compound; symmetry; method; states at the Fermi level [per eV per atom]
Mg₁₄ZnAlO₁₆; Pmmm, #47; r2SCAN meta-GGA; 0.019
YFeRh₄Ga₂; P4/mmm, #123; r2SCAN meta-GGA; 0.36
Rh7Te; Fm-3m; r2SCAN meta-GGA; 0.94
Y₅CoZn₄; P4/mmm, #123; r2SCAN meta-GGA; 0.74
Fe(PO₄)F; C2/c, #15; r²SCAN+U; 0.25
MnRhSi; P-62m; r2SCAN meta-GGA; 0.25
La2GaAl3; Fmmm; r2SCAN meta-GGA; 0.52
TbRe2SiC; Cmcm; r2SCAN meta-GGA; 0.43